r2SCAN gives TlCu3S2 (space group P-3m1) (temperature: 900, carriers: holes, doping: 19) a ratio of the best axis's peak power factor with holes at 900 K by AMSET to the worst axis's at that doping of 5.3, a peak figure of merit with holes at 900 K for an assumed lattice of 0.67, a holes' deformation potential of 0.7 eV, an electronic permittivity, as AMSET was given it of 7.4, a static permittivity, as AMSET was given it of 14.8 and a polar phonon's effective energy of 9 meV.
r2SCAN gives AlLa3Te6 (space group Cmc21) (temperature: 900, carriers: holes, doping: 19) a ratio of the best axis's peak power factor with holes at 900 K by AMSET to the worst axis's at that doping of 1.3, a peak figure of merit with holes at 900 K for an assumed lattice of 0.23, a holes' deformation potential of 2.0 eV, an electronic permittivity, as AMSET was given it of 7.8, a static permittivity, as AMSET was given it of 13.9 and a polar phonon's effective energy of 20 meV.
r2SCAN predicts that La3Cu3BiSb3 (space group R3c) (temperature: 900, carriers: holes, doping: 19) has a ratio of the best axis's peak power factor with holes at 900 K by AMSET to the worst axis's at that doping of 1.4, a peak figure of merit with holes at 900 K for an assumed lattice of 1.42, a holes' deformation potential of 1.4 eV, an electronic permittivity, as AMSET was given it of 22.7 and a static permittivity, as AMSET was given it of 28.5.